dissociation of adsorbed Rh(hfac)(CO)$_2$ into adsorbed Rh(CF$_3$C(O)CC(CF$_3$)O)(CO)$_2$ and adsorbed H on Rh(111) carrying 10.2 preadsorbed Si atoms per nm², 1.57 nm² cell, hfac: hexafluoroacetylacetonate by optB88-vdW//rev-vdW-DF2 (remark: the same calculation in rev-vdW-DF2 missed its lab check on clean surfaces' barriers; the barrier may be too high, as the path starts above the reactants' lowest state; the surface itself rearranges; it binds differently on the clean surface) -> ΔE$_{TS}$ relative to the clean surface (gas-phase reference for both) -0.37 eV
reaction Ir(CH2CHCHCH2)(Cp)* → Ir(CH2CHCCH2)(Cp)* + H* on Ir(211) precovered with 7.7 NH per nm², cell cross-section 1.82 nm^2 by optB88-vdW//rev-vdW-DF2 (remark: the same calculation in rev-vdW-DF2 missed its lab check on clean surfaces' barriers; the barrier may be too high, as the path starts above the reactants' lowest state; the clean surface was searched harder than the layer; it binds differently on the clean surface) -> ΔE$_{TS}$ relative to the clean surface (gas-phase reference for both) 3.23 eV
the reaction Ru(Me-amd)2(CO)2* → Ru(Me-amd)(CO)2* + Me-amd* on Ru(0001) precovered with 5.0 CH3 per nm², 1.59 nm² cell, Me-amd: N,N'-dimethylacetamidinate by RPBE//rev-vdW-DF2 (remark: the clean surface was searched harder than the layer; DFT didn't follow the whole path; it binds differently on the clean surface) -> ΔE$_{TS}$ relative to the clean surface (gas-phase reference for both) 3.01 eV
the reaction NiCl2* → NiCl* + Cl* on Si-terminated NiSi2(111) precovered with 8.7 Cl per nm², 1.15 nm² cell by r2SCAN+rVV10//rev-vdW-DF2 (remark: the same calculation in rev-vdW-DF2 missed its lab check on clean surfaces' barriers; the saddle has no imaginary mode on a rigid slab; the surface itself rearranges) -> ΔE$_{TS}$ relative to the clean surface (gas-phase reference for both) 3.07 eV
reaction Ti(N(CH3)2)2Cl2* → Ti(N(CH3)2)2Cl* + Cl* on Al-terminated γ-TiAl(110) precovered with 7.3 CH3 per nm², cell cross-section 1.37 nm^2 by RPBE//rev-vdW-DF2 (remark: the barrier may be far too high, as the path may not begin at the reactant's lowest pose; the surface itself rearranges; counts from the reactant's rearranged layer; it binds differently on the clean surface) -> ΔE$_{TS}$ relative to the clean surface (gas-phase reference for both) 1.87 eV
Ni(iPr-amd)2* → Ni(CH$_3$CH(CH$_3$)NC(CH$_3$)NC(CH$_3$)CH$_3$)(iPr-amd)* + H* on Al/Ni-terminated NiAl(110) in the presence of 3.0 preadsorbed C$_2$H$_5$ per nm², 1.64 nm² cell, iPr-amd: N,N'-diisopropylacetamidinate by RPBE//rev-vdW-DF2 (remark: the clean surface was searched harder than the layer; it binds differently on the clean surface) -> ΔE$_{TS}$ relative to the clean surface (gas-phase reference for both) 0.79 eV
the reaction N2H4* → 2 NH2* on Mo(321) precovered with 3.0 (CH3)3CN per nm², 1.67 nm² cell by r2SCAN+rVV10//rev-vdW-DF2 (remark: the same calculation in rev-vdW-DF2 missed its lab check on clean surfaces' barriers; the layer has a lower arrangement that the search missed; the layer rearranges into a higher form than its reference, and a lower one may exist; the search may have missed a lower arrangement of the layer; the clean surface's cell may differ in width) -> ΔE$_{TS}$ relative to the clean surface (gas-phase reference for both) 0.35 eV
reaction Si2H6* → 2 SiH3* on Si-terminated tetragonal MoSi2(112) precovered with 1.8 C6H6 per nm², cell cross-section 1.65 nm^2 by optB88-vdW//rev-vdW-DF2 (remark: the same calculation in rev-vdW-DF2 missed its lab check on clean surfaces' barriers; the clean surface's cell may differ in width) -> ΔE$_{TS}$ relative to the clean surface (gas-phase reference for both) 0.23 eV
the reaction MoOCl4* → MoOCl3* + Cl* on Si-terminated Mo3Si(110) precovered with 14.8 O per nm², 1.35 nm² cell by RPBE//rev-vdW-DF2 (remark: the layer has a lower arrangement that the search missed; the surface itself rearranges; the layer rearranges into a higher form than its reference, and a lower one may exist; it binds differently on the clean surface) -> ΔE$_{TS}$ relative to the clean surface (gas-phase reference for both) 3.53 eV
reaction AlCl3* → AlCl2* + Cl* on Al-terminated θ-CuAl2(001) precovered with 1.1 iPr-amd per nm², 1.83 nm² cell, iPr-amd: N,N'-diisopropylacetamidinate by optB88-vdW//rev-vdW-DF2 (remark: the same calculation in rev-vdW-DF2 missed its lab check on clean surfaces' barriers; the clean surface's cell may differ in width) -> ΔE$_{TS}$ relative to the clean surface (gas-phase reference for both) -0.26 eV
reaction Ni(CH2CHCH2)(Cp)* → Ni(cyclo[CCHCHCHCH])(CH2CHCH2)* + H* on Ni/Si-terminated NiSi(111) precovered with 4.3 I per nm², cell cross-section 1.16 nm^2 by optB88-vdW//rev-vdW-DF2 (remark: the same calculation in rev-vdW-DF2 missed its lab check on clean surfaces' barriers; the barrier may be too high, as the path starts above the reactants' lowest state; the layer rearranges into a higher form than its reference, and a lower one may exist; it binds differently on the clean surface) -> ΔE$_{TS}$ relative to the clean surface (gas-phase reference for both) 0.82 eV
reaction Si3H8* → SiH3SiH2* + SiH3* on Ru/Si-terminated CsCl-type RuSi(110) precovered with 2.1 tmm per nm², 0.97 nm² cell, tmm: trimethylenemethane by rev-vdW-DF2 (remark: this method missed its lab check on clean surfaces' barriers; the barrier may be far too high, as the path may not begin at the reactant's lowest pose; the layer rearranges into a higher form than its reference, and a lower one may exist; the clean surface was searched harder than the layer) -> ΔE$_{TS}$ relative to the clean surface (gas-phase reference for both) 1.12 eV
reaction SiH3CH3* → SiH2CH3* + H* on Si-terminated MnP-type RhSi(011) (axes b < a < c) precovered with 4.4 PF3 per nm², cell cross-section 1.58 nm^2 by rev-vdW-DF2 (remark: this method missed its lab check on clean surfaces' barriers; it binds differently on the clean surface) -> ΔE$_{TS}$ relative to the clean surface (gas-phase reference for both) 0.25 eV
the reaction SiH2I2* → SiHI2* + H* on Si-terminated PtSi(011) (axes b < a < c) precovered with 5.1 F per nm², 1.58 nm² cell by r2SCAN+rVV10//rev-vdW-DF2 (remark: the same calculation in rev-vdW-DF2 missed its lab check on clean surfaces' barriers; it binds differently on the clean surface) -> ΔE$_{TS}$ relative to the clean surface (gas-phase reference for both) 0.21 eV
the reaction SiH2I2* → SiH2I* + I* on Si-terminated CoSi2(111) precovered with 5.4 Co per nm², 1.12 nm² cell by optB88-vdW//rev-vdW-DF2 (remark: the same calculation in rev-vdW-DF2 missed its lab check on clean surfaces' barriers; the saddle has no imaginary mode on a rigid slab; the barrier may be too low, as DFT didn't follow the whole path; an earlier saddle may be higher; it binds differently on the clean surface) -> ΔE$_{TS}$ relative to the clean surface (gas-phase reference for both) -2.56 eV
elementary step Si$_2$Cl$_6$* → SiCl$_2$SiCl$_3$* + Cl* on the Ir-precovered (19.1 per nm²) Si-terminated IrSi(011) surface, axes b < a < c, cell cross-section 1.57 nm^2 by r2SCAN+rVV10//rev-vdW-DF2 (remark: the same calculation in rev-vdW-DF2 missed its lab check on clean surfaces' barriers; the surface itself rearranges; the saddle is mainly another motion than the bond's breaking; it binds differently on the clean surface) -> ΔE$_{TS}$ relative to the clean surface (gas-phase reference for both) -1.11 eV
dissociation of adsorbed Al(CH$_3$)$_2$Cl into adsorbed Al(CH$_3$)Cl and CH$_3$ on the Al/Sc-terminated Al$_3$Sc(111) surface bearing 2.5 acetylacetonate (acac) per nm², 2.03 nm² cell, acac: acetylacetonate by RPBE//rev-vdW-DF2 (remark: the barrier may be too high, as the path starts above the reactants' lowest state; it binds differently on the clean surface; the clean surface's cell may differ in width) -> ΔE$_{TS}$ relative to the clean surface (gas-phase reference for both) 0.36 eV
reaction H$_2$* + Cl* -> HCl* + H* on aluminum/iridium-terminated IrAl(110) precovered with 7.8 Cl/nm², cell cross-section 1.02 nm^2 by rev-vdW-DF2 (remark: this method missed its lab check on clean surfaces' barriers; the layer rearranges into a higher form than its reference, and a lower one may exist; the clean surface's value is doubtful; it binds differently on the clean surface) -> ΔE$_{TS}$ relative to the clean surface (gas-phase reference for both) 0.79 eV
the reaction H2* → 2 H* on Al/Co-terminated CoAl(110) precovered with 7.7 CH3 per nm², 0.91 nm² cell by RPBE//rev-vdW-DF2 (remark: the clean surface's value is doubtful; it binds differently on the clean surface) -> ΔE$_{TS}$ relative to the clean surface (gas-phase reference for both) 1.32 eV